DFT results

SiOCH model surface of methylated a-SiO2 (2.8 Si-CH3/nm², 1.4 OH/nm²), reaction C2H3O2* + H2 → AcOH + H* at a full inhibitor layer of acetic acid (bound by AcOH + OH* → C2H3O2* + H2O; 0.7 per nm²), 10 Pa gas pressure, 1.45 nm² cell | transition-state theory on r2SCAN+rVV10 (remark: this method missed its lab check on layers' densities and losses; one patch of a glass that a learned potential made; the slab may have a lower form) | log10(r_net / s⁻¹) per site at 150 °C, competing reactions neglected -15.5 | log10(r_net / s⁻¹) per site at 250 °C, competing reactions neglected -12.2 | log10(r_net / s⁻¹) per site at 350 °C, competing reactions neglected -9.9 | log10(r_net / s⁻¹) per site at 450 °C, competing reactions neglected -8.2